LiNbO3-type LiOsO3 in R3c by time-dependent r2SCAN -> main peak of electron energy loss by TDDFT 28.3 eV
rock-salt SnP in Fm-3m by linear response in r2SCAN -> electron-phonon coupling λ 0.56
O$_6$Se$_2$Ti in No. 147 by r2SCAN -> formation energy -1.59 eV/atom
SiSnTe$_5$ in No. 82 by r2SCAN -> density 5.78 g/cm³, energy above competing phases 132 meV/atom, cohesive energy 2.76 eV/atom, states at Fermi level 0.23 per eV per atom
Ga$_2$Rh$_3$Sr in No. 191 by anisotropic Eliashberg theory in PBEsol -> superconducting temperature by anisotropic Eliashberg theory 4.8 K
GaNiY in No. 62 by r2SCAN -> net magnetic moment 0.00 μB/atom
AuCl$_2$I in No. 152 by r2SCAN+D4 -> volume 34.3 Å³/atom
AsLiO$_5$Th$_3$ in No. 166 by r2SCAN -> density 8.76 g/cm³, energy above competing phases 44 meV/atom, cohesive energy 7.06 eV/atom
Mg$_2$Pt in No. 140 by r2SCAN -> net magnetic moment 0.00 μB/atom
BaBi in Cmmm by r2SCAN+rVV10 -> density 7.59 g/cm³, cohesive energy 3.42 eV/atom, states at Fermi level 0.536 per eV per atom
Hg2O in C2/c by evGW0 -> calculated band gap 1.64 eV
NaSe$_3$YZn in No. 160 by HSE06 -> calculated least direct gap 2.66 eV
weberite-type La$_3$O$_7$Ta by DD-RSH-CAM with spin-orbit coupling -> calculated band gap 6.13 eV; vs experiment: band gap = 4.6 eV (orthorhombic weberite)
B$_2$Ni$_3$Y in No. 191 by r2SCAN+rVV10 -> formation energy -0.47 eV/atom
Ge$_3$IrSr in No. 107 by r2SCAN with spin-orbit coupling -> mean spin splitting at the Fermi level in r2SCAN 167 meV
melilite-type Eu$_2$MgO$_7$Si$_2$ by r2SCAN, Reuss's bound at 300 K -> Reuss bulk modulus at 300 K by r2SCAN 91.5 GPa
GeHTiZr in No. 139 by r2SCAN -> density 6.36 g/cm³, energy above competing phases 87 meV/atom, cohesive energy 4.83 eV/atom, states at Fermi level 0.38 per eV per atom
LiSrP in P63/mmc by r2SCAN+rVV10, with polar phonons by Feynman's polaron -> mass of the electrons' large polaron 0.589 mₑ, mass of the holes' large polaron 0.651 mₑ
Cl$_4$TiZr in No. 187 by r2SCAN+D4 -> net magnetic moment 0.00 μB/atom
TiRuB in P-62m by r2SCAN -> lowest plasma frequency of any direction 1.76 eV, highest plasma frequency of any direction 3.47 eV, root-mean-square Fermi velocity 2.97 10⁵ m/s, resistivity times mean free path 26.4 10⁻¹⁶ Ω m², resistivity times mean free path, along the best axis 16.0 10⁻¹⁶ Ω m², resistivity times mean free path, along the worst axis 39.1 10⁻¹⁶ Ω m²
nickel disulfide in No. 164 by r2SCAN -> calculated band gap 0.12 eV; vs experiment: NiS2 (vaesite, Pa-3): band gap = 0.3 eV (300 K, approximate value)
GaSiSr in No. 187 by r2SCAN -> share of sunlight that a flat surface absorbs 57 %, plasmonic quality −ε1/ε2 at 555 nm 0.00, reflectance at 555 nm 36 %, transmittance of daylight through a film 10 nm thick 37 %, contrast of the reflectance between polarisations at 555 nm 19 points, ratio of the second-greatest to the greatest of the three principal plasma energies 1
Na2HgF4 in Fd-3m by r2SCAN -> volume 14.9 Å³/atom
Ba$_4$Na$_2$O$_3$ in No. 21 by r2SCAN -> volume 39.0 Å³/atom